r2SCAN-D4/SMD//B3LYP-D4 predicts that the aqueous cleavage of the Si-O bond of Si(OH)2F-OSi(OH)3 (a cluster model of SiO2) by water (2 further explicit waters, in pure water, an alternative to the lowest path found, associative path) (remark: this method missed its lab check) has a Gibbs free energy barrier at 25 °C (largest rise from the reactants or any preceding minimum) of 52.3 kJ/mol.
ωB97M-V/C-PCM//B3LYP-D4 predicts that the aqueous cleavage of the Si-N bond of Si(OH)2F-NHSiH3 (a cluster model of silicon nitride) by water (helped by NH3) (3 further explicit waters, etchant at 1 mol/L, associative path) (remark: this method missed its lab check; ωB97M-V's Si-N barriers are far below those from measured etch rates) has a Gibbs free energy barrier at 25 °C (largest rise from the reactants or any preceding minimum) of 38.4 kJ/mol and a log₁₀(k_TST/s⁻¹) per bond (25 °C, [etchant] = 1 M) of 6.1.
LC-ωPBE-D3(BJ)/SMD//B3LYP-D4 gives the breaking of the Hf-O bond in a cluster model of HfO2, Hf(OH)3-OHf(OH)3, by HF with H3O⁺ participation in the aqueous phase (with 3 extra waters treated explicitly, 1 mol L⁻¹ preassembled etchant, metal first coordinates the incoming group) (remark: this method missed its lab check; the metal has fewer neighbors than in many solids, so may react far more easily than its film; the metal may hold too few waters; ωB97M-V's barriers on metals are below measured ones; forms with a further bridge, which can be much lower, were left out) a Gibbs free energy barrier at 25 °C (largest rise from the reactants or any preceding minimum) of 55.2 kJ/mol and a common logarithm of the transition-state theory (TST) rate per bond per second with 1 molar pre-associated etchant at 25 °C of 3.1.
ωB97M-V/SMD//B3LYP-D4 predicts that the aqueous oxidation of the Si-H bond of SiH-H on an edge of a ten-atom cage cut from silicon and capped with H, as on a (100) face (a cluster model of silicon) by peracetic acid with HF (3 additional explicit water molecules, 1 M preassociated etchant, single-step oxidation) (remark: this method missed its lab check) has a Gibbs free energy barrier at 25 °C (largest rise from the reactants or any preceding minimum) of 132.9 kJ/mol and a common logarithm of the transition-state theory (TST) rate per bond per second with 1 molar pre-associated etchant at 25 °C of -10.5.
PBE0-D3(BJ)/SMD//B3LYP-D4 predicts that the aqueous oxidation of the Zn-Se bond of Zn(OH)(H2O)2-SeH (a cluster model of ZnSe) by Br2 (3 further explicit waters, etchant at 1 mol/L, an alternative to the lowest path found, multistep oxidation) (remark: this method missed its lab check; rough, as a constrained structure stands in for a saddle; the vibrations don't confirm a saddle; the metal has fewer neighbors than in many solids, so may react far more easily than its film; the metal may hold too few waters; ωB97M-V's barriers on metals are below measured ones) has a Gibbs free energy barrier at 25 °C (largest rise from the reactants or any preceding minimum) of 14.7 kJ/mol.
LC-ωPBE-D3(BJ)/SMD//B3LYP-D4 gives the aqueous cleavage of the Hf-O bond of Hf(OH)3-OY(OH)2(H2O) (a cluster model of doped or mixed HfO2) by water (3 extra explicit H2O, pure water, hydrolysis reaction) (remark: this method missed its lab check; the metal has fewer neighbors than in many solids, so may react far more easily than its film; the metal may hold too few waters; ωB97M-V's barriers on metals are below measured ones; forms with a further bridge, which can be much lower, were left out) a Gibbs free energy barrier at 25 °C (largest rise from the reactants or any preceding minimum) of 46.5 kJ/mol and a log10 k (Eyring, per bond, k in s⁻¹, 25 °C, pure water) of 4.7.
ωB97M-V/C-PCM//B3LYP-D4 predicts that the oxidative reaction of CH3C(O)OOH with the Si–Si linkage of the silicon model cluster Si(OH)3–SiH2F in aqueous medium (reactants plus 3 explicit H2O, etchant conc. 1 M, multistep oxidative route) (remark: this method missed its lab check; a lower path may exist) has a Gibbs free energy barrier at 25 °C (largest rise from the reactants or any preceding minimum) of 63.2 kJ/mol and a log₁₀(k_TST/s⁻¹) per bond (25 °C, [etchant] = 1 M) of 1.7.
r2SCAN-D4/SMD//B3LYP-D4 gives the aqueous cleavage of the Si-O bond of Si(OSiH3)(CH3)2-OSiH3 (a cluster model of a low-k organosilicate) by HF2⁻ with NH4⁺ (3 further explicit waters, etchant at 1 mol/L, its parts already together, associative path) (remark: this method missed its lab check) a Gibbs free energy barrier at 25 °C (largest rise from the reactants or any preceding minimum) of 72.5 kJ/mol and a common logarithm of the transition-state theory (TST) rate per bond per second with 1 molar pre-associated etchant at 25 °C of 0.1.
LC-ωPBE-D3(BJ)/SMD//B3LYP-D4 predicts that SiH(SiH3)(OH)-SiH3 + HF + H3O⁺ (aqueous Si–Si cleavage, Si cluster model) (reactants plus 3 explicit H2O, preformed etchant complex conc. 1 M, associative mechanism, alt. to lowest path found) (remark: this method missed its lab check) has a Gibbs free energy barrier at 25 °C (largest rise from the reactants or any preceding minimum) of 127.9 kJ/mol.
ωB97M-V/C-PCM//B3LYP-D4 gives the aqueous cleavage of the Sn-O bond of Sn(OH)3-OZn(OH)(H2O)2 (a cluster model of an oxide of In, Ga, Zn or Sn, such as IGZO or ITO) by H2O2 (keeping its O-O bond) (3 added explicit waters, c(etchant) = 1 mol/L, via initial addition of the new group to the metal) (remark: this method missed its lab check; the metal has fewer neighbors than in many solids, so may react far more easily than its film; the metal may hold too few waters; ωB97M-V's barriers on metals are below measured ones; forms with a further bridge, which can be much lower, were left out) a Gibbs free energy barrier at 25 °C (largest rise from the reactants or any preceding minimum) of 48.6 kJ/mol and a log₁₀(k_TST/s⁻¹) per bond (25 °C, [etchant] = 1 M) of 4.3.
PBE0-D3(BJ)/SMD//B3LYP-D4 predicts that the Ge(GeH3)3-H germanium model cluster with its Ge-H bond oxidized by H2O2 + HCl in aqueous solution (3 additional explicit water molecules, 1 M preassociated etchant, single-step oxidation) (remark: this method missed its lab check; ωB97M-V's barriers for Ge and SiGe are far above those from measured etch rates) has a Gibbs free energy barrier at 25 °C (largest rise from the reactants or any preceding minimum) of 102.5 kJ/mol and a common logarithm of the transition-state theory (TST) rate per bond per second with 1 molar pre-associated etchant at 25 °C of -5.2.
r2SCAN-D4/SMD//B3LYP-D4 predicts that aqueous-phase Zn–O bond scission by HCl in the Zn(OH)(H2O)2–OIn(OH)2(H2O) cluster model of In-, Ga-, Zn- or Sn-based oxides (IGZO, ITO, etc.) (with 3 extra waters treated explicitly, 1 mol L⁻¹ preassembled etchant, metal first coordinates the incoming group) (remark: this method missed its lab check; the metal has fewer neighbors than in many solids, so may react far more easily than its film; the metal may hold too few waters; ωB97M-V's barriers on metals are below measured ones; forms with a further bridge, which can be much lower, were left out) has a Gibbs free energy barrier at 25 °C (largest rise from the reactants or any preceding minimum) of 42.4 kJ/mol and a common logarithm of the transition-state theory (TST) rate per bond per second with 1 molar pre-associated etchant at 25 °C of 5.4.
ωB97M-V/C-PCM//B3LYP-D4 predicts that the aqueous oxidation of the Si-Si bond of SiH(OSiH3)(SiH3)-SiH3 (a cluster model of silicon's native oxide) by H2SO5 (cluster + 3 explicit waters, 1 mol dm⁻³ etchant as a preassociated complex, competing non-lowest path, single-step oxidation) (remark: this method missed its lab check) has a Gibbs free energy barrier at 25 °C (largest rise from the reactants or any preceding minimum) of 127.9 kJ/mol.
DLPNO-CCSD(T)/CBS//B3LYP-D4 plus ωB97M-V/SMD solvation gives the solution-phase Si-Si bond oxidation of SiF3-SiH2F (Si cluster model, oxidizer: H2O2, solvent: water) (alternative path (not the lowest found) via multi-step oxidation, 3 extra explicit waters, 1 M etchant) (remark: this method missed its lab check) a Gibbs free energy barrier at 25 °C (largest rise from the reactants or any preceding minimum) of 46.6 kJ/mol.
DLPNO-CCSD(T)/CBS//B3LYP-D4 plus ωB97M-V/SMD solvation gives the cleavage of the Si-C bond of SiF3-CH2OH by water in aqueous solution, with SiF3-CH2OH as a cluster model of a low-k film as made or after a plasma (in neat water with 3 additional explicit waters, associative route) (remark: this method missed its lab check) a Gibbs free energy barrier at 25 °C (largest rise from the reactants or any preceding minimum) of 146.2 kJ/mol and a log10 k (Eyring, per bond, k in s⁻¹, 25 °C, pure water) of -12.8.
r2SCAN-D4/SMD//B3LYP-D4 predicts that Si-H bond breaking by aqueous OH⁻ etchant on silicon (SiH(SiH3)2-H cluster model) (2 additional explicit water molecules, 1 M etchant, associative mechanism) (remark: this method missed its lab check; rough, as its top isn't a saddle) has a Gibbs free energy barrier at 25 °C (largest rise from the reactants or any preceding minimum) of 47.4 kJ/mol and a log₁₀(k_TST/s⁻¹) per bond (25 °C, [etchant] = 1 M) of 4.5.